Calculated properties

gaseous RhMeCl (name: chloro(methyl)rhodium) was studied in G0W0@ωB97X-D3(BJ)//ωB97X-D3(BJ) (remark: not checked against measurements), where its binding energy of occupied level 13, counted from the highest, with levels of like energy grouped equals 12.5 eV, its binding energy of occupied level 14, counted from the highest, with levels of like energy grouped equals 14.7 eV, its binding energy of occupied level 15, counted from the highest, with levels of like energy grouped equals 22.4 eV and its binding energy of occupied level 16, counted from the highest, with levels of like energy grouped equals 23.4 eV.
Within G0W0@ωB97X-D3(BJ)//ωB97X-D3(BJ), gaseous SO2(OH) (name: hydroxodioxosulfur) (remark: not checked against measurements) is found to have a binding energy of occupied level 13, counted from the highest, with levels of like energy grouped of 22.1 eV, a binding energy of occupied level 14, counted from the highest, with levels of like energy grouped of 22.6 eV, a binding energy of occupied level 15, counted from the highest, with levels of like energy grouped of 32.3 eV, a binding energy of occupied level 16, counted from the highest, with levels of like energy grouped of 33.2 eV and a binding energy of occupied level 17, counted from the highest, with levels of like energy grouped of 35.8 eV.
Within G0W0@ωB97X-D3(BJ)//ωB97X-D3(BJ), gaseous ZrCl2(OiPr) (name: dichloro(isopropoxo)zirconium) (remark: not checked against measurements) is found to have a binding energy of occupied level 13, counted from the highest, with levels of like energy grouped of 16.9 eV, a binding energy of occupied level 14, counted from the highest, with levels of like energy grouped of 19.8 eV, a binding energy of occupied level 15, counted from the highest, with levels of like energy grouped of 23.0 eV, a binding energy of occupied level 16, counted from the highest, with levels of like energy grouped of 24.1 eV, a binding energy of occupied level 17, counted from the highest, with levels of like energy grouped of 24.8 eV and a binding energy of occupied level 18, counted from the highest, with levels of like energy grouped of 30.5 eV.
gaseous WCl5(NMe3) (name: pentachloro(trimethylamine)tungsten) was studied in G0W0@ωB97X-D3(BJ)//ωB97X-D3(BJ) (remark: not checked against measurements), where its binding energy of occupied level 13, counted from the highest, with levels of like energy grouped equals 13.6 eV, its binding energy of occupied level 14, counted from the highest, with levels of like energy grouped equals 13.7 eV, its binding energy of occupied level 15, counted from the highest, with levels of like energy grouped equals 13.9 eV, its binding energy of occupied level 16, counted from the highest, with levels of like energy grouped equals 14.1 eV, its binding energy of occupied level 17, counted from the highest, with levels of like energy grouped equals 14.1 eV and its binding energy of occupied level 18, counted from the highest, with levels of like energy grouped equals 14.9 eV.
Within G0W0@ωB97X-D3(BJ)//ωB97X-D3(BJ), gaseous TiCl3(NEt2) (name: trichloro(diethylamido)titanium) (remark: not checked against measurements) is found to have a binding energy of occupied level 13, counted from the highest, with levels of like energy grouped of 14.2 eV, a binding energy of occupied level 14, counted from the highest, with levels of like energy grouped of 15.1 eV, a binding energy of occupied level 15, counted from the highest, with levels of like energy grouped of 16.8 eV, a binding energy of occupied level 16, counted from the highest, with levels of like energy grouped of 17.2 eV, a binding energy of occupied level 17, counted from the highest, with levels of like energy grouped of 19.5 eV and a binding energy of occupied level 18, counted from the highest, with levels of like energy grouped of 21.7 eV.
gaseous Pd(MeCp)(allyl) (name: (allyl)(methylcyclopentadienyl)palladium) was studied in G0W0@ωB97X-D3(BJ)//ωB97X-D3(BJ) (remark: not checked against measurements), where its binding energy of occupied level 13, counted from the highest, with levels of like energy grouped equals 13.4 eV, its binding energy of occupied level 14, counted from the highest, with levels of like energy grouped equals 13.9 eV, its binding energy of occupied level 15, counted from the highest, with levels of like energy grouped equals 14.4 eV, its binding energy of occupied level 16, counted from the highest, with levels of like energy grouped equals 14.8 eV, its binding energy of occupied level 17, counted from the highest, with levels of like energy grouped equals 16.4 eV and its binding energy of occupied level 18, counted from the highest, with levels of like energy grouped equals 17.3 eV.
gaseous ZrCp(OH)2 (name: (cyclopentadienyl)dihydroxozirconium) was studied in G0W0@ωB97X-D3(BJ)//ωB97X-D3(BJ) (remark: not checked against measurements), where its binding energy of occupied level 13, counted from the highest, with levels of like energy grouped equals 18.1 eV, its binding energy of occupied level 14, counted from the highest, with levels of like energy grouped equals 22.6 eV, its binding energy of occupied level 15, counted from the highest, with levels of like energy grouped equals 26.9 eV, its binding energy of occupied level 16, counted from the highest, with levels of like energy grouped equals 29.2 eV, its binding energy of occupied level 17, counted from the highest, with levels of like energy grouped equals 35.2 eV and its binding energy of occupied level 18, counted from the highest, with levels of like energy grouped equals 36.3 eV.
gaseous Rh(acac)(C2H4)2 (name: (acetylacetonato)bis(ethylene)rhodium) was studied in G0W0@ωB97X-D3(BJ)//ωB97X-D3(BJ) (remark: not checked against measurements), where its binding energy of occupied level 13, counted from the highest, with levels of like energy grouped equals 13.2 eV, its binding energy of occupied level 14, counted from the highest, with levels of like energy grouped equals 13.6 eV, its binding energy of occupied level 15, counted from the highest, with levels of like energy grouped equals 13.7 eV, its binding energy of occupied level 16, counted from the highest, with levels of like energy grouped equals 14.2 eV, its binding energy of occupied level 17, counted from the highest, with levels of like energy grouped equals 14.3 eV and its binding energy of occupied level 18, counted from the highest, with levels of like energy grouped equals 14.5 eV.
Within G0W0@ωB97X-D3(BJ)//ωB97X-D3(BJ), gaseous Ir(Me-amd)(CO)2 (name: dicarbonyl(N,N'-dimethylacetamidinato)iridium) (remark: not checked against measurements) is found to have a binding energy of occupied level 13, counted from the highest, with levels of like energy grouped of 15.2 eV, a binding energy of occupied level 14, counted from the highest, with levels of like energy grouped of 15.7 eV, a binding energy of occupied level 15, counted from the highest, with levels of like energy grouped of 15.8 eV, a binding energy of occupied level 16, counted from the highest, with levels of like energy grouped of 15.9 eV, a binding energy of occupied level 17, counted from the highest, with levels of like energy grouped of 16.8 eV and a binding energy of occupied level 18, counted from the highest, with levels of like energy grouped of 17.7 eV.
gaseous MoF4(NH2) (name: amidotetrafluoromolybdenum) was studied in G0W0@ωB97X-D3(BJ)//ωB97X-D3(BJ) (remark: not checked against measurements), where its binding energy of occupied level 13, counted from the highest, with levels of like energy grouped equals 35.3 eV, its binding energy of occupied level 14, counted from the highest, with levels of like energy grouped equals 36.1 eV and its binding energy of occupied level 15, counted from the highest, with levels of like energy grouped equals 36.9 eV.
gaseous ZrMe(OMe) (name: methoxo(methyl)zirconium) was studied in G0W0@ωB97X-D3(BJ)//ωB97X-D3(BJ) (remark: not checked against measurements; a ground state's spin is unsure), where its binding energy of occupied level 13, counted from the highest, with levels of like energy grouped equals 36.6 eV.
Within G0W0@ωB97X-D3(BJ)//ωB97X-D3(BJ), gaseous HfEt(NMe2)3 (name: tris(dimethylamido)(ethyl)hafnium) (remark: not checked against measurements) is found to have a binding energy of occupied level 13, counted from the highest, with levels of like energy grouped of 19.1 eV, a binding energy of occupied level 14, counted from the highest, with levels of like energy grouped of 19.8 eV, a binding energy of occupied level 15, counted from the highest, with levels of like energy grouped of 22.8 eV, a binding energy of occupied level 16, counted from the highest, with levels of like energy grouped of 26.9 eV and a binding energy of occupied level 17, counted from the highest, with levels of like energy grouped of 39.1 eV.